First-principles data

[r²SCAN+U+rVV10] VBr2 (vanadium(II) bromide) (space group P-3m1, no. 164): highest phonon frequency = 268 cm-1, mean phonon frequency = 149 cm-1, Debye temperature of the mean phonon frequency = 286 K, widest phonon gap = 52 cm-1, zero point energy = 27.7 meV/atom, isochoric specific heat at 298 K = 0.338 J/(g K)
[DFT-r2SCAN] monoclinic LaTaO4 (space group P21/c): highest phonon frequency = 867 cm-1, mean phonon frequency = 333 cm-1, Debye temperature of the mean phonon frequency = 638 K, widest phonon gap = 0 cm-1, zero point energy = 61.9 meV/atom, isochoric specific heat at 298 K = 0.307 J/(g K)
[DFT-r2SCAN] Cu2ZnSiSe4 (space group I-4): highest phonon frequency = 406 cm-1, highest longitudinal phonon frequency at gamma = 405 cm-1, mean phonon frequency = 173 cm-1, Debye temperature of the mean phonon frequency = 332 K, widest phonon gap = 145 cm-1, zero point energy = 32.2 meV/atom
[r²SCAN+rVV10] Ga2CuAgTe2Se2 (space group C2, no. 5): highest phonon frequency = 243 cm-1, highest longitudinal phonon frequency at gamma = 243 cm-1, mean phonon frequency = 135 cm-1, Debye temperature of the mean phonon frequency = 258 K, widest phonon gap = 21 cm-1, zero point energy = 25.0 meV/atom
[DFT-r2SCAN] TiPtO4 (space group I41md, no. 109): highest phonon frequency = 780 cm-1, highest longitudinal phonon frequency at gamma = 779 cm-1, mean phonon frequency = 399 cm-1, Debye temperature of the mean phonon frequency = 766 K, widest phonon gap = 85 cm-1, zero point energy = 74.3 meV/atom
[r²SCAN+U] NiCuF5 (space group P-1, no. 2) (remark: has imaginary modes; may be too low, without LO-TO splitting): highest phonon frequency = 671 cm-1
[r²SCAN+rVV10] BaSeS2 (space group P-421m): highest phonon frequency = 378 cm-1, highest longitudinal phonon frequency at gamma = 377 cm-1, mean phonon frequency = 165 cm-1, Debye temperature of the mean phonon frequency = 317 K, widest phonon gap = 124 cm-1, zero point energy = 30.7 meV/atom
[DFT-r2SCAN] Sr2ZnGe2OS6 (space group P-421m): highest phonon frequency = 703 cm-1, highest longitudinal phonon frequency at gamma = 703 cm-1, mean phonon frequency = 226 cm-1, Debye temperature of the mean phonon frequency = 433 K, widest phonon gap = 190 cm-1, zero point energy = 42.0 meV/atom